First-principles data

FeNi2Zn (P4/mmm) / r²SCAN + spin-orbit coupling / spin-only saturation magnetization μ₀M_s 0.98 T
CrFe5 (Cmmm) / r²SCAN + spin-orbit coupling / spin-only saturation magnetization μ₀M_s 1.71 T
Sc12Fe6Sn (Im-3) / r²SCAN + spin-orbit coupling / spin-only saturation magnetization μ₀M_s 0.24 T
YCo9Al2 (P4/mbm) / r²SCAN + spin-orbit coupling / spin-only saturation magnetization μ₀M_s 1.08 T
CrFeAs (F-43m, no. 216) / r²SCAN + spin-orbit coupling / spin-only saturation magnetization μ₀M_s 0.26 T
C15 HfFe<sub>2</sub> / r²SCAN + spin-orbit coupling / spin-only saturation magnetization μ₀M_s 0.97 T [measured: saturation moment per atom 0.973 μB (MgCu2 type)]
Fe<sub>2</sub>Zn<sub>3</sub> (I4/mmm, no. 139) / r²SCAN + spin-orbit coupling / spin-only saturation magnetization μ₀M_s 0.94 T
MgFeRhIr (F-43m, no. 216) / r²SCAN + spin-orbit coupling / spin-only saturation magnetization μ₀M_s 0.89 T
YVFe<sub>4</sub> (F-43m, no. 216) / r²SCAN + spin-orbit coupling / spin-only saturation magnetization μ₀M_s 0.80 T
CoCu<sub>2</sub>Al<sub>3</sub> (P4/mmm, no. 123) / r²SCAN + spin-orbit coupling / spin-only saturation magnetization μ₀M_s 0.11 T
Ni<sub>7</sub>Ga (Fm-3m, no. 225) / r²SCAN + spin-orbit coupling / spin-only saturation magnetization μ₀M_s 0.56 T
Cr<sub>2</sub>Co<sub>3</sub>Ni<sub>3</sub> (Pmmm, no. 47) / r²SCAN + spin-orbit coupling / spin-only saturation magnetization μ₀M_s 0.17 T
AgCuCr<sub>4</sub>Se<sub>8</sub> (F-43m, no. 216) / r²SCAN + spin-orbit coupling / spin-only saturation magnetization μ₀M_s 0.43 T
VFe<sub>14</sub>Ga (Cmmm, no. 65) / r²SCAN + spin-orbit coupling / spin-only saturation magnetization μ₀M_s 2.07 T
AgZnMn<sub>4</sub>Se<sub>8</sub> (F-43m, no. 216) / r²SCAN + spin-orbit coupling / spin-only saturation magnetization μ₀M_s 0.57 T
Cr<sub>3</sub>S<sub>4</sub> (Fd-3m, no. 227) / r²SCAN + spin-orbit coupling / spin-only saturation magnetization μ₀M_s 0.92 T